Simulation summary

Task: estimate the Meep, on r2SCAN with the gap of HSE06 result for thortveitite-type Sc2Si2O7.
Answer: wire-grid extinction ratio at 193 nm 0.1 dB and wire-grid transmittance at 193 nm 95 %

Task: estimate the r²SCAN result for LaIrAs (lanthanum iridium arsenide) [I41md].
Answer: net magnetic moment 0.00 μB per atom

Q: What does DD-r2SCANH with spin-orbit coupling give for Mg2HgS3 [Fdd2]?
A: The theoretical band gap is 3.44 eV.

Q: What does r²SCAN give for Al2 Br1 Ga1 Ge3 Na4 O12 [Cc]?
A: The bulk modulus is 56 GPa.

Task: estimate the r2SCAN+D4 result for Ge3 Te4 [R-3m].
Answer: shear modulus 8 GPa and Young's modulus 22 GPa

Q: What does r²SCAN give for NaTc3As2 (sodium technetium arsenide) [P6/mmm]?
A: The formation energy is 0.14 eV per atom.

Task: estimate the r2SCAN+U result for CrTa2O6 (chromium tantalum oxide) [P21/c].
Answer: largest atomic moment 3.07 μB, magnetisation 0.00 T and lead of parallel spins over the best other order -3 meV per magnetic atom

Task: estimate the the RPA on the rivals' mixture (on r2SCAN's orbitals) result for La3Ni4As4 [Immm].
Answer: energy above the rivals' mixture by the RPA 7 meV per atom

Task: estimate the r²SCAN result for intermetallic Fe7GaAl4(11-20) [P-3m1].
Answer: work function 4.63 eV

Task: estimate the r²SCAN result for intermetallic K3Pt4Cd4 [I-43m].
Answer: shear modulus 22 GPa and Young's modulus 58 GPa

Q: What does r²SCAN give for Mg4CdSe5 [R3m]?
A: The density is 3.75 g/cm³, the energy above competing phases is 7 meV/atom and the cohesive energy is 3.38 eV/atom.

Q: What does isotropic Eliashberg theory in r2SCAN give for Al1 Ge2 Si1 Y2 [Pnma]?
A: The superconducting temperature by isotropic Eliashberg theory in r2SCAN, with any correction for spin-orbit coupling is 4.7 K.